First-principles data

strontium gallium tantalate (Sr2GaTaO6) (I4/m, No. 87) by an independent-particle absorption spectrum (r2SCAN, shifted to HSE06's gap) → calculated offset of the absorption edge above E_g 0.19 eV, birefringence Δn at 589 nm 0.007, index of refraction n for 589 nm light 2.03
Hf2AlSi2 (P4/mbm, No. 127) by r²SCAN → formation enthalpy -0.57 eV/atom
SrCa2CdO4 (Cmmm, No. 65) by HSEsol → calculated E_gap 4.09 eV
Mg2Ag5 (C2/c, No. 15) by r²SCAN → net spin moment 0.00 μB per atom
TmFeH4 (Cmcm, No. 63) by r²SCAN → ρ 8.16 g/cc, energy above the convex hull of competing phases 36 meV per atom, density of states at the Fermi level 0.14 per eV per atom
Te4O9 (R-3, No. 148) by r2SCAN+rVV10 → lattice thermal conductivity along the most conductive direction at room temperature (dispersion-corrected r2SCAN) 3.4 W/m-K
GaAl3P4 (P-43m, No. 215) by HSE → calculated E_gap 2.31 eV
Zn2SnGeP4 (I-4, No. 82), (103) face by r²SCAN → surface energy per unit area 0.94 J m-2
Cu2GaAlS4 (I-4, No. 82) by Boltzmann equation in r2SCAN → wave-like tunneling fraction of the lattice thermal conductivity at room temperature from the Boltzmann transport equation with r2SCAN 1.00 %, ratio of largest to smallest principal lattice thermal conductivity at room temperature from the phonon Boltzmann equation at the r²SCAN level 1.05, r2SCAN BTE phonon thermal conductivity κ_ph in the direction of poorest heat conduction at room temperature 7.93 W/m-K, average phonon linewidth-to-frequency ratio at room temperature from the Boltzmann transport equation with r2SCAN 2.70 %, mean phonon thermal conductivity at room temperature calculated with the r2SCAN functional 8.2 W/m-K
PaZr (Pmmn) by the Boltzmann equation for a metal (r2SCAN, scaled by Ziman's formula, with PBEsol's spin-orbit correction) → phonon-limited electrical resistivity at 77 K from the Ziman formula 12.87 μΩ-cm
SnV3O9 (Cc), element: V by PBEsol+U+V → mean U_LR 7.08 eV, average metal–ligand intersite Hubbard V from linear response 1.82 eV, d-projected weight at the valence-band maximum (VBM) within PBEsol+U+V 45 %
Y2NS (R-3m, No. 166) by r2SCANh → formation enthalpy -2.11 eV/atom